Computed values

formula, symmetry, theory, remark, result
tin bismuth sulfide Sn2Bi2S5, "Cm, monoclinic", DFT-LDA, -, formation energy -0.39 eV/atom
Ca2CdTeO6, "Fm-3m, cubic", MACE-MPA-0 (machine-learned potential), without LO-TO splitting, highest optical phonon frequency at Γ 774 cm^-1
Ta2W5, I4/mmm, HISS, -, cell volume per atom 16.3 Å³/atom
titanium germanide Ti3Ge, "I4/mmm, tetragonal", r²SCAN, -, (ρλ)_ab 11.68 10⁻¹⁶ Ω m²; c-axis resistivity scaling figure of merit (ρ0λ) 13.82 10⁻¹⁶ Ω m²